Calculated properties

HSE06 ΔSCF on r2SCAN+rVV10 geometries run on pristine surface of amorphous InGaZnO4, surface O atom (bonded to Ga, and to Zr of the adsorbate; 0.3 Å above the adsorbate-free surface's top heavy atom) beside reacted ZrCp(NMe2)3 (split into C9H17N2Zr (on O and Zn) and C2H6N (on Ga)), θ = 0.86 nm⁻² (remark: its lab check passed, but had no case like this; one small patch, and a learned potential made the glass; other products may be lower) finished: core-level O 1s binding energy (from the vacuum level of the adsorbate-free surface, calibrated to one measured line) = 536.46 eV, core-level O 1s binding-energy shift (relative to the substrate's own line) = 0.41 eV
PBEsol ΔSCF on r2SCAN+rVV10 geometries run on hydroxylated monoclinic ZrO2(-111), with 4.5 bridging OH per nm², surface O atom (bonded to 2 H and Zr; donating an H bond to O; 0.9 Å above the adsorbate-free surface's top heavy atom) beside reacted acetic acid (split into C2H3O2 (on Zr) and H (on O)), coverage 0.75 per nm² (remark: its lab check passed, but had no case like this; other products may be lower) finished: core-level O 1s binding energy (from the vacuum level of the adsorbate-free surface, calibrated to one measured line) = 537.90 eV, core-level O 1s binding-energy shift (relative to the substrate's own line) = 3.07 eV